Simulation summary

| Crystal | Symmetry | Method | Result |
|---|---|---|---|
| TiCu3 | Pm-3m | HSE | density of states within about 0.4 eV of the Fermi level 0.686 states/eV per atom; spin polarisation near the Fermi level 38.91 %; largest spin moment on one atom 1.382 μB |
| Ti$_5$W$_4$ | P$\bar{3}$m1, No. 164 | HSE | calculated band gap 0.0 eV |